First-principles data

(100) Ag1 Ba1 F1 Se1 surface in P4/nmm, t$_{film}$ = 8.6 Å by r²SCAN -> ionization energy 3.85 eV
La2 O1 S2, (010) surface slab, about 8 Å thick, orientation given in the ordered crystal's axes, with tellurium in place of the outermost sulfur by GGA-PBEsol -> ionization energy 4.35 eV
Ge1 In1 Te3 in R$\bar{3}$, two-dimensional crystal, 2-layer by SCAN -> ionization energy 5.45 eV
(010) Mg3 Se1 Te2 surface in Cc, t$_{film}$ = 6.7 Å by mTASK -> ionization energy 5.87 eV
(001) Cl3 Rb1 Sr1 surface in Pnma, t$_{film}$ = 3.8 Å by GGA-PBEsol -> ionization energy 6.18 eV
(11$\bar{2}$0) As1 K2 Pb2 Sb1 surface in P3m1, t$_{film}$ = 6.6 Å by HSE -> ionization energy 3.66 eV
trimagnesium dibismuthide, (0001) surface slab, with a thickness of about 14 Å by HSE12s -> ionization energy 5.39 eV
CaCdPH in P63mc, (11-20) surface, 6.3 Å film by HSE -> ionization energy 4.92 eV
In5P2As2Sb in Cm, (010) surface, 6.5 Å film by HISS -> ionization energy 5.55 eV
SrRh2O6 in P-31m, (11-20) surface, 5.2 Å film by GGA-PBEsol -> ionization energy 5.90 eV
(10$\bar{1}$0) Al1 N1 Si1 Ti1 surface in P6$_{3}$mc, t$_{film}$ = 4.9 Å by HSE (remark: doubtful: this k-mesh is coarse for a metal) -> ionization energy 3.80 eV
(100) stannite copper iron tin sulphide surface, t$_{film}$ = 10.8 Å by HSE (remark: not the ground state) -> ionization energy 5.88 eV
(100) Cl5 Fr2 O1 Ta1 surface in I4mm, t$_{film}$ = 3.5 Å by HISS -> ionization energy 7.87 eV
(100) Cs2 Te3 surface in Immm, t$_{film}$ = 4.4 Å by DFT-LDA -> ionization energy 3.52 eV
(001) S1 Se1 Sn1 surface in F$\bar{4}$3m, t$_{film}$ = 10.6 Å by HISS -> ionization energy 6.48 eV
(10$\bar{1}$0) caesium hydride surface in P6$_{3}$/mmc, t$_{film}$ = 18.6 Å by GGA-PBEsol -> ionization energy 2.02 eV
SrBi2O6 in P-31m, (11-20) surface, 8.4 Å film by r²SCAN -> ionization energy 7.22 eV
(11$\bar{2}$0) Ga1 In3 N5 Sc1 surface in R3m, t$_{film}$ = 6.9 Å by AM05 -> ionization energy 4.61 eV
RhAsTe, (001) film, about 12 Å thick by DFT-LDA -> ionization energy 5.00 eV
Mg1 O6 Sn4 Zn1 in Cm, two-dimensional crystal, 1L by HSE06+D3 (remark: doubtful) -> ionization energy 5.60 eV
(010) Ag2 S2 Se1 Te1 surface in Cmc2$_{1}$, t$_{film}$ = 12.6 Å by HSE -> ionization energy 6.17 eV
LuScO3 in Pnma, (100) surface, 8.4 Å film by r²SCAN -> ionization energy 6.03 eV
(11$\bar{2}$0) As1 Ba1 O6 V1 surface in P312, t$_{film}$ = 10.0 Å by WC -> ionization energy 7.27 eV
(110) magnesium dicarbide surface in P4$_{2}$/mnm, t$_{film}$ = 11.1 Å by r²SCAN -> ionization energy 6.56 eV